Task: estimate the r2SCAN result for monoclinic Zr₃SnO₈ [C2/m, #12].
Answer: average distance from the Zr site to its 6 nearest neighbors 2.106 angstrom

Q: What does PBE give for monoclinic ZrSi₃O₈ [C2/m, #12]?
A: The average distance from the Zr site to its 6 nearest neighbors is 2.068 angstrom.

Q: What does rev-vdW-DF2 give for Zr4S2SeTe5 [Pm]?
A: The average distance from the Zr site to its 6 nearest neighbors is 2.813 angstrom.

Task: estimate the PBE result for monoclinic Zr₂TiCrN₄ [P2/m, #10].
Answer: average distance from the Zr site to its 6 nearest neighbors 2.256 angstrom

Q: What does PBEsol give for monoclinic Zr₃Nb₃CN₅ [Cm, #8]?
A: The average distance from the Zr site to its 6 nearest neighbors is 2.264 angstrom.

Q: What does r2SCAN+D3(BJ) give for monoclinic ZrSSe [P2/m, #10]?
A: The average distance from the Zr site to its 6 nearest neighbors is 2.626 angstrom.

Task: estimate the r2SCAN result for monoclinic HfZrO₄ (HZO) [Pc, #7].
Answer: average distance from the Zr site to its 6 nearest neighbors 2.147 angstrom

Task: estimate the PBE result for monoclinic HfZr₃O₈ [P2, #3].
Answer: average distance from the Zr site to its 6 nearest neighbors 2.124 angstrom

Task: estimate the PBE result for monoclinic ZrGeSi₂O₈ [Pm, #6].
Answer: average distance from the Zr site to its 6 nearest neighbors 2.072 angstrom

Q: What does PBE+D3(BJ) give for monoclinic Zr₂SSe₂Te [Cm, #8]?
A: The average distance from the Zr site to its 6 nearest neighbors is 2.701 angstrom.

Task: estimate the PBE result for monoclinic Tl₂ZnZrS₄ [C2/m, #12].
Answer: average distance from the Zr site to its 6 nearest neighbors 2.593 angstrom

Q: What does rVV10 give for ZrPt3S4Se4 [P2/m]?
A: The average distance from the Zr site to its 6 nearest neighbors is 2.706 angstrom.

Q: What does PBEsol give for monoclinic ZrSnSi₂O₈ [Pm, #6]?
A: The average distance from the Zr site to its 6 nearest neighbors is 2.063 angstrom.